Calculated properties

When Cs$_2$CuCrSe$_4$ [Fddd] is calculated with r2SCAN+rVV10, the ρ × λ (worst axis) is 269 ×10⁻¹⁶ Ω m² and the transport spin polarization P$_t$ is 100 %.

We ran r²SCAN on Nb$_5$Se$_2$S$_2$ [C2/m] and found that its unscreened plasma energy of the conduction electrons is 3.24 eV, its smallest eigenvalue of the unscreened plasma frequency tensor is 2.81 eV, its lowest plasmon energy is 21.89 eV, its solar-weighted absorptance of an optically thick sample is 44 %, its fraction of daylight transmitted by a 10-nm-thick film is 25 % and its hyperbolic spectral bandwidth Δ(ħω) is 0.00 eV.